DFT results

At the r2SCAN+rVV10 level, orthorhombic silicon diarsenide shows a net magnetic moment μ of 0.00 μB per atom.
According to r2SCAN+rVV10, NbS3-I in P-1 has a density ρ of 4.09 g cm⁻³, a ΔE vs. competing phases of 21 meV atom⁻¹ and a cohesive energy E$_{c}$ of 4.95 eV per atom. In the lab, NbS3 (P-1) shows a density of 4.143 g/cm³ (distorted ZrSe3 type).
At the r2SCAN+rVV10 level, hexagonal potassium disulfide in P$\bar{6}$2m shows a V/N of 29.8 Å³/atom.
According to r2SCAN+rVV10, a rock-salt barium sulfide(100) slab has a surface energy per unit area of 0.47 J/m².
According to PBEsol, orthorhombic Y$_{2}$AuS in Cmcm has a theoretical electronic band gap of 0.00 eV.
According to HSE06, Na3ScF6 in P21/c has a theoretical electronic band gap of 9.48 eV.
At the r2SCAN level, orthorhombic FeGaSi in Fddd shows a net magnetic moment μ of 0.47 μB per atom.
According to r2SCAN+rVV10, NaHoCl4 in P2/c has a shear modulus of elasticity of 11 GPa and a Young modulus of 28 GPa.
According to r2SCAN, orthorhombic AlSiCN in Pmc2$_{1}$ has a shear modulus of elasticity of 154 GPa and a Young modulus of 372 GPa.
At the diffusion Monte Carlo on cohesion (with LDA's fixed nodes, against r2SCAN+rVV10) level, orthorhombic Li$_{5}$PS$_{4}$Cl$_{2}$ in Amm2 shows a cohesive energy correction ΔE$_{coh}$ from diffusion quantum Monte Carlo of -0.05 eV per atom.
At the r2SCAN level, monoclinic Sr$_{2}$(CN$_{2}$)Cl$_{2}$ in C2/m shows a density ρ of 3.20 g cm⁻³, a ΔE vs. competing phases of -38 meV atom⁻¹ and a cohesive energy E$_{c}$ of 5.16 eV per atom.
At the r2SCAN level, hexagonal Hf$_{5}$CuBi$_{3}$ in P6$_{3}$/mcm shows a formation energy from the elements of -0.22 eV per atom.
At the r2SCAN level, orthorhombic FeCoB$_{2}$ in Pmn2$_{1}$ shows a bulk modulus of 263 GPa.
At the r2SCAN level, DyCo3B2 in P6/mmm shows a density ρ of 9.38 g cm⁻³, a ΔE vs. competing phases of 20 meV atom⁻¹ and a DOS at the Fermi level of 0.32 per eV per atom.
At the r2SCAN level, a monoclinic Ba$_{8}$Bi$_{4}$O$_{17}$(010) slab in Cm shows a surface energy per unit area of 0.68 J/m².
According to r2SCAN, a trigonal calcium phosphide(01$\bar{1}$2) slab in P$\bar{3}$m1 has a surface energy per unit area of 0.70 J/m².